Relaxed structures from a DFT study of HBr adsorbed on bare anatase TiO2(001)

They can include metastable forms and reference structures, such as a clean host or a free molecule. Learned potentials proposed many of the starting structures, and made any amorphous part.

A slab (BrHO72Ti36), relaxed in r2SCAN+rVV10 with the first 54 atoms held:
110
Lattice="11.3252 0 0 0 11.3252 0 0 0 25" pbc="T T F"
O 3.769 2.027 5
O 7.544 2.027 5
O 11.319 2.027 5
O 3.769 5.802 5
O 7.544 5.802 5
O 11.319 5.802 5
O 3.769 9.577 5
O 7.544 9.577 5
O 11.319 9.577 5
Ti 3.769 3.681 5.552
Ti 7.544 3.681 5.552
Ti 11.319 3.681 5.552
Ti 3.769 7.456 5.552
Ti 7.544 7.456 5.552
Ti 11.319 7.456 5.552
Ti 3.769 11.231 5.552
Ti 7.544 11.231 5.552
Ti 11.319 11.231 5.552
O 1.882 0.134 5.915
O 5.657 0.134 5.915
O 9.432 0.134 5.915
O 1.882 3.909 5.915
O 5.657 3.909 5.915
O 9.432 3.909 5.915
O 1.882 7.684 5.915
O 5.657 7.684 5.915
O 9.432 7.684 5.915
O 3.769 3.637 7.476
O 7.544 3.637 7.476
O 11.319 3.637 7.476
O 3.769 7.412 7.476
O 7.544 7.412 7.476
O 11.319 7.412 7.476
O 3.769 11.187 7.476
O 7.544 11.187 7.476
O 11.319 11.187 7.476
Ti 1.881 3.761 7.87
Ti 5.657 3.761 7.87
Ti 9.432 3.761 7.87
Ti 1.881 7.536 7.87
Ti 5.657 7.536 7.87
Ti 9.432 7.536 7.87
Ti 1.881 11.311 7.87
Ti 5.657 11.311 7.87
Ti 9.432 11.311 7.87
O 1.881 1.839 8.29
O 5.657 1.839 8.29
O 9.432 1.839 8.29
O 1.881 5.614 8.29
O 5.657 5.614 8.29
O 9.432 5.614 8.29
O 1.881 9.389 8.29
O 5.657 9.389 8.29
O 9.432 9.389 8.29
O 1.893 7.508 9.848
O 9.42 7.508 9.848
O 1.816 3.716 9.869
O 5.656 3.716 9.855
O 9.497 3.716 9.869
O 5.656 7.501 9.86
O 1.926 11.275 9.85
O 5.656 11.29 9.859
O 9.387 11.275 9.85
Ti 1.868 1.872 10.264
Ti 5.656 1.877 10.29
Ti 9.445 1.872 10.264
Ti 1.835 5.648 10.299
Ti 5.656 5.647 10.281
Ti 9.478 5.648 10.299
Ti 1.901 9.41 10.259
Ti 5.656 9.426 10.271
Ti 9.412 9.41 10.259
O 11.319 9.309 10.644
O 11.319 1.591 10.665
O 3.744 1.789 10.695
O 7.569 1.789 10.695
O 3.77 5.485 10.667
O 7.542 5.485 10.667
O 11.319 5.59 10.689
O 3.781 9.296 10.666
O 7.532 9.296 10.666
O 5.656 2.024 12.24
O 5.656 5.811 12.239
O 1.909 5.92 12.207
O 9.404 5.92 12.207
O 1.888 9.572 12.206
O 5.656 9.643 12.229
O 9.425 9.572 12.206
O 1.797 2.041 12.27
O 9.515 2.04 12.269
Ti 11.319 1.541 12.59
Ti 3.753 1.851 12.608
Ti 7.56 1.851 12.608
Ti 3.757 5.581 12.573
Ti 7.555 5.581 12.573
Ti 3.778 9.375 12.594
Ti 7.535 9.376 12.594
Ti 11.319 9.42 12.554
Ti 11.319 6.027 12.744
O 3.734 3.914 13.13
O 7.579 3.914 13.13
O 3.799 7.737 13.148
O 7.514 7.738 13.148
O 3.732 0.202 13.169
O 7.581 0.202 13.17
O 11.319 11.248 13.212
O 11.319 7.859 13.362
O 11.319 4.842 13.887
Br 11.312 2.523 15.149
H 11.309 1.187 15.681

A slab (BrHO72Ti36), relaxed in r2SCAN+rVV10 with the first 54 atoms held:
110
Lattice="11.3252 0 0 0 11.3252 0 0 0 25" pbc="T T F"
O 3.769 2.027 5
O 7.544 2.027 5
O 11.319 2.027 5
O 3.769 5.802 5
O 7.544 5.802 5
O 11.319 5.802 5
O 3.769 9.577 5
O 7.544 9.577 5
O 11.319 9.577 5
Ti 3.769 3.681 5.552
Ti 7.544 3.681 5.552
Ti 11.319 3.681 5.552
Ti 3.769 7.456 5.552
Ti 7.544 7.456 5.552
Ti 11.319 7.456 5.552
Ti 3.769 11.231 5.552
Ti 7.544 11.231 5.552
Ti 11.319 11.231 5.552
O 1.882 0.134 5.915
O 5.657 0.134 5.915
O 9.432 0.134 5.915
O 1.882 3.909 5.915
O 5.657 3.909 5.915
O 9.432 3.909 5.915
O 1.882 7.684 5.915
O 5.657 7.684 5.915
O 9.432 7.684 5.915
O 3.769 3.637 7.476
O 7.544 3.637 7.476
O 11.319 3.637 7.476
O 3.769 7.412 7.476
O 7.544 7.412 7.476
O 11.319 7.412 7.476
O 3.769 11.187 7.476
O 7.544 11.187 7.476
O 11.319 11.187 7.476
Ti 1.881 3.761 7.87
Ti 5.657 3.761 7.87
Ti 9.432 3.761 7.87
Ti 1.881 7.536 7.87
Ti 5.657 7.536 7.87
Ti 9.432 7.536 7.87
Ti 1.881 11.311 7.87
Ti 5.657 11.311 7.87
Ti 9.432 11.311 7.87
O 1.881 1.839 8.29
O 5.657 1.839 8.29
O 9.432 1.839 8.29
O 1.881 5.614 8.29
O 5.657 5.614 8.29
O 9.432 5.614 8.29
O 1.881 9.389 8.29
O 5.657 9.389 8.29
O 9.432 9.389 8.29
O 1.87 7.508 9.848
O 5.668 7.508 9.848
O 1.947 3.716 9.869
O 5.591 3.716 9.869
O 9.432 3.716 9.855
O 9.432 7.501 9.86
O 1.837 11.275 9.85
O 5.701 11.275 9.85
O 9.432 11.29 9.859
Ti 1.895 1.872 10.264
Ti 5.643 1.872 10.264
Ti 9.432 1.877 10.29
Ti 1.928 5.648 10.299
Ti 5.61 5.648 10.299
Ti 9.432 5.647 10.281
Ti 1.862 9.41 10.259
Ti 5.676 9.41 10.259
Ti 9.432 9.426 10.271
O 3.769 9.309 10.644
O 3.769 1.591 10.666
O 0.019 1.789 10.695
O 7.519 1.789 10.695
O 7.546 5.485 10.667
O 11.318 5.485 10.667
O 3.769 5.589 10.69
O 7.556 9.296 10.666
O 11.307 9.296 10.666
O 9.432 2.024 12.24
O 9.432 5.811 12.239
O 1.854 5.92 12.207
O 5.684 5.92 12.207
O 1.875 9.572 12.206
O 5.663 9.572 12.206
O 9.432 9.643 12.229
O 1.966 2.041 12.269
O 5.573 2.041 12.269
Ti 3.769 1.541 12.589
Ti 0.01 1.851 12.608
Ti 7.528 1.851 12.608
Ti 0.006 5.581 12.573
Ti 7.533 5.581 12.573
Ti 3.769 9.42 12.554
Ti 7.553 9.376 12.594
Ti 11.311 9.376 12.594
Ti 3.769 6.026 12.744
O 0.028 3.914 13.13
O 7.51 3.914 13.13
O 7.574 7.738 13.148
O 11.289 7.738 13.148
O 0.031 0.202 13.17
O 7.507 0.202 13.17
O 3.769 11.248 13.211
O 3.769 7.858 13.362
O 3.769 4.839 13.886
Br 3.769 2.522 15.15
H 3.769 1.188 15.686

A slab (BrHO72Ti36), relaxed in r2SCAN+rVV10 with the first 54 atoms held:
110
Lattice="11.3252 0 0 0 11.3252 0 0 0 25" pbc="T T F"
O 3.769 2.027 5
O 7.544 2.027 5
O 11.319 2.027 5
O 3.769 5.802 5
O 7.544 5.802 5
O 11.319 5.802 5
O 3.769 9.577 5
O 7.544 9.577 5
O 11.319 9.577 5
Ti 3.769 3.681 5.552
Ti 7.544 3.681 5.552
Ti 11.319 3.681 5.552
Ti 3.769 7.456 5.552
Ti 7.544 7.456 5.552
Ti 11.319 7.456 5.552
Ti 3.769 11.231 5.552
Ti 7.544 11.231 5.552
Ti 11.319 11.231 5.552
O 1.882 0.134 5.915
O 5.657 0.134 5.915
O 9.432 0.134 5.915
O 1.882 3.909 5.915
O 5.657 3.909 5.915
O 9.432 3.909 5.915
O 1.882 7.684 5.915
O 5.657 7.684 5.915
O 9.432 7.684 5.915
O 3.769 3.637 7.476
O 7.544 3.637 7.476
O 11.319 3.637 7.476
O 3.769 7.412 7.476
O 7.544 7.412 7.476
O 11.319 7.412 7.476
O 3.769 11.187 7.476
O 7.544 11.187 7.476
O 11.319 11.187 7.476
Ti 1.881 3.761 7.87
Ti 5.657 3.761 7.87
Ti 9.432 3.761 7.87
Ti 1.881 7.536 7.87
Ti 5.657 7.536 7.87
Ti 9.432 7.536 7.87
Ti 1.881 11.311 7.87
Ti 5.657 11.311 7.87
Ti 9.432 11.311 7.87
O 1.881 1.839 8.29
O 5.657 1.839 8.29
O 9.432 1.839 8.29
O 1.881 5.614 8.29
O 5.657 5.614 8.29
O 9.432 5.614 8.29
O 1.881 9.389 8.29
O 5.657 9.389 8.29
O 9.432 9.389 8.29
O 1.809 3.727 9.871
O 5.657 3.722 9.862
O 9.505 3.727 9.871
O 1.905 7.504 9.85
O 5.657 7.497 9.86
O 9.408 7.504 9.851
O 1.918 11.278 9.853
O 5.657 11.288 9.861
O 9.396 11.278 9.852
Ti 1.921 9.409 10.242
Ti 9.393 9.409 10.242
Ti 1.84 1.866 10.282
Ti 5.657 1.878 10.3
Ti 9.474 1.866 10.282
Ti 1.842 5.637 10.289
Ti 5.657 5.647 10.29
Ti 9.471 5.637 10.289
Ti 5.657 9.428 10.266
O 11.319 9.34 10.593
O 11.319 1.664 10.677
O 3.745 1.787 10.698
O 7.568 1.786 10.698
O 3.761 5.509 10.68
O 7.554 5.509 10.68
O 11.32 5.678 10.7
O 3.786 9.3 10.656
O 7.528 9.3 10.656
O 1.866 5.81 12.241
O 5.657 5.774 12.246
O 9.449 5.808 12.242
O 1.889 9.52 12.184
O 9.425 9.52 12.184
O 5.657 9.579 12.23
O 1.807 1.983 12.272
O 5.657 1.984 12.251
O 9.507 1.983 12.272
Ti 11.32 9.437 12.469
Ti 3.748 1.79 12.605
Ti 7.566 1.79 12.605
Ti 3.756 5.55 12.59
Ti 7.558 5.55 12.59
Ti 3.778 9.34 12.591
Ti 7.536 9.34 12.591
Ti 11.32 1.517 12.714
Ti 11.32 6.094 12.726
O 3.739 0.124 13.131
O 7.574 0.124 13.131
O 3.742 3.885 13.12
O 7.572 3.884 13.12
O 3.777 7.69 13.133
O 7.538 7.69 13.132
O 11.319 11.167 13.154
O 11.319 7.816 13.255
O 11.324 5.225 14.247
H -0.001 4.306 14.589
Br 11.322 2.256 15.055
